Calculated properties

With r2SCAN+rVV10 with HSE06 band edges, we obtain for N substituting for S in molybdenum sulfide selenide (MoSeS) [P-3m1, #164] (in the growth that favours it most) a formation energy (charge 0, Fermi level at VBM) of 1.64 eV and a formation energy (charge -1, Fermi level at VBM) of 1.94 eV. Calculations on F substituting for Te in CaTe₂ [Pa-3, #205] (in the growth that favours it most) with r2SCAN+rVV10 with HSE06 band edges yield a defect formation enthalpy with the Fermi energy at midgap of 0.91 eV. Calculations on the (0 1 0) face of Sr₂CoP₂O₈ [P2₁/c, #14] (terminated by Sr over O) with r2SCAN+U yield an outward relaxation of surface Sr atoms relative to the slab center of -0.36 Å. Calculations on interstitial H next to a Ge monovacancy in rutile germanium dioxide with HSE06 (remark: the host may rearrange around v_Ge–H_i(0); v_Ge–H_i can rearrange into a lower defect) yield a net spin magnetic moment ms at defect charge 0 of 1 μ_B.